CaZrO3(11-20) surface [R3c], film 8.4 angstroms in thickness; MACE-MPA-0+D3(BJ) (machine-learned potential); surface energy: 1.44 J/m2